formula, symmetry, system, functional, result
HfTa2C3, C2/m, -, LAK, density of electronic states g(E) within roughly 0.4 eV on either side of the Fermi level 0.242 states/eV per atom
Fe12Pt3Pd, I4/mmm, +2% uniaxial strain parallel to [001], DFT (r2SCAN), density of electronic states g(E) within roughly 0.4 eV on either side of the Fermi level 0.817 states/eV per atom; spin polarisation in the vicinity of the Fermi level -69.81 %; maximum atom-resolved spin moment 3.059 μ_B
face-centered cubic Li, -, -, PBE+D3, density of electronic states g(E) within roughly 0.4 eV on either side of the Fermi level 0.463 states/eV per atom; energy difference ΔE with respect to the R-3m phase 4.09 meV per atom
GeSi7C7Sn, P3m1, -, DFT-PBEsol, density of electronic states g(E) within roughly 0.4 eV on either side of the Fermi level 0.137 states/eV per atom